According to GGA-PBEsol, CaCo2SiGe in No. 107 has a second-order elastic constant C33 of 173.9 GPa, a second-order elastic constant C44 of 82.19 GPa and a Voigt-Reuss-Hill Poisson ratio ν_VRH of 0.228.
At the r²SCAN level, Cr5Al in No. 123 (remark: doubtful) shows a formation energy from the elements of -0.1 eV atom⁻¹.
At the GGA-PBEsol level, substitutional N on the B site (N_B) in WC-type RuB (doped with 5.56% nitrogen) shows a near-Fermi-level density of states (DOS, window half-width ≈ 0.4 eV) of 0.306 states/eV per atom.
At the r²SCAN level, a (11-20)-oriented slab of NaTiS2 (~10 Å thick, outermost Na replaced by Ag) shows a WF of 4.4 eV.
At the optPBE-vdW level, ordered CdS0.6Te0.4(11-20) surface in No. 160 (8.6 Å slab) shows a VBM depth below vacuum of 5.7 eV.
At the HSE level, Cu2ZnGeSe4 in C2 shows a computed VBM–CBM gap of 1.0 eV. As measured, Cu2ZnGeSe4 (phase not stated) has a band gap of 1.63 eV (direct).
At the r²SCAN level, Ti19MnGe14 in No. 149 shows an a of 7.661 Å and a unit-cell edge length c of 10.61 Å.
At the PBEsol+SOC level, BaPdAs(11-20) surface in No. 187 (10.8 Å slab) shows a surface formation energy of 0.9 J m-2.